Simulation summary

Compound	Case	Functional	Remark	Lowest principal static permittivity	Middle principal static permittivity	Highest principal static permittivity
perovskite CaTiO3 with 1 Zn for Ti and 1 O vacancy in 8 formula units	lowest arrangement found, stress-free, space group P1, pseudocubic axes a ≤ b ≤ c, single domain at 0 K and fixed strain	LDA	the same calculation in r2SCAN+rVV10 missed its lab check; the cell is polar, so this may be a frozen ferroelectric's response; r2SCAN+rVV10 overestimates undoped CaTiO3's permittivity	76.6	112	119
anatase TiO2 with 2 Mg for Ti and 4 Sb for Ti in 12 formula units	lowest arrangement found, stress-free, space group P-1, the ideal anatase cell's axes a ≤ b, single domain at 0 K and fixed strain	LDA	the same calculation in r2SCAN+rVV10 missed its lab check	13.4	19.3	28.3
perovskite BaTiO<sub>3</sub> with 4 Ba replaced by Na and 4 Ti by Ta in a supercell of 8 formula units	one SQS realization, stress-free, space group Cc, pseudocubic lattice axes a ≤ b ≤ c, monodomain at 0 K, mechanically clamped	LDA	the same calculation in r2SCAN+rVV10 missed its lab check; a very soft mode makes the permittivity uncertain along one axis; the cell is polar, so this may be a frozen ferroelectric's response	79.8	107	128
(110)-stacked superlattice of perovskite-structured SrTiO<sub>3</sub> and SrZrO<sub>3</sub>	alternating 1 and 3 cation layers, zero stress, P21, pseudocubic a ≤ b, monodomain at 0 K, clamped	LDA	not checked against measurements; the cell is polar, so this may be a frozen ferroelectric's response; omits the quantum motion that keeps real SrTiO3 non-polar	30.9	37.8	43.1
rutile TiO<sub>2</sub> supercell (16 formula units) with 1 Ga substituting for Ti and 1 Cl for O	lowest-energy configuration found, relaxed at zero stress, space group Cm, ideal rutile axes a ≤ b, single domain, clamped, 0 K	r2SCAN+rVV10 with PBEsol's Born charges and ε∞	this method missed its lab check; the rutile cell can't hold a distortion that may lower it; the cell is polar, so this may be a frozen ferroelectric's response; undoped rutile TiO2 comes out much too soft	45.7	138	244
perovskite-phase SrTiO<sub>3</sub> with Ba occupying 4 of the Sr sites in 8 formula units	one quasi-random cell, (111) film at -2% biaxial strain, space group Cc, pseudocubic axes a ≤ b ≤ c, single domain at 0 K and fixed strain	r2SCAN+rVV10 with PBEsol's Born charges and ε∞	this method missed its lab check; functionals disagree over twofold along one direction; functionals disagree on whether it's polar; for one orientation of the dopants; the cell is polar, so this may be a frozen ferroelectric's response; omits the quantum motion that keeps real SrTiO3 non-polar	146	154	159
perovskite BaTiO<sub>3</sub> with 2 Ba replaced by Ca and 2 Ti by Hf in a supercell of 8 formula units	one quasirandom supercell, unstressed, monoclinic Cm, pseudocubic a ≤ b ≤ c, single domain at T = 0 K under constant strain	r2SCAN+rVV10 with PBEsol's Born charges and ε∞	this method missed its lab check; functionals disagree over twofold along one direction; the cell is polar, so this may be a frozen ferroelectric's response	23.6	59.8	62.7